Calculated properties

* orthorhombic Cu$_{2}$HgGeSe$_{2}$Te$_{2}$(110) surface [Fmm2], 11.9 Å slab: HSE12 (remark: doubtful: it includes the strain energy of another functional's geometry) surface energy 0.49 J/m2
* tetragonal Ti$_{6}$Ga$_{2}$N [P4/mmm]: SOGGA density of states within about 0.4 eV of the Fermi level 1.075 states/eV per atom
* orthorhombic NbWMo$_{4}$ [Cmm2]: rev-vdW-DF2 computed band gap 0.00 eV
* trigonal Fr$_{5}$RbH$_{2}$Cl$_{4}$ [P3m1], distant dopant pair: HSE06 hybrid DFT computed widest gap near the Fermi level 3.602 eV, computed gap between filled and empty levels 3.602 eV, interaction energy of the pair (negative for attraction) 0.017 eV